Computed values

## α-cristobalite SiO2(101) with a single-silanol density of 4.9 nm⁻², band of the O-H stretch of hydrogen-bonded OH bonded to Hf and Si (one mode per cell) at the reacting site before the step O-HfCl3* + iPrOH → O-HfCl2(OiPr)* + HCl (earlier: HfCl4 binds at O-H and loses Cl as HCl), 1.6 nm² cell
PBEsol results
average interatomic distance in the bonds that stretch: 0.998 Å